DFT results

Si(nPr)Cl3 adsorbed on TiN(111), with a full layer of O in the places of the next N, coverage 1.08 per nm², intact by r²SCAN+rVV10 (remark: an idealized termination) -> shortest nonbonded Cl···Ti distance between adsorbate Cl and surface Ti 4.09 Å